First-principles data

- WK2Cl2F4 in #12: r2SCAN+U net magnetic moment 0.00 μB/atom
- Ti2Co3Sn2 in R3m: r2SCAN meta-GGA net magnetic moment 0.00 μB/atom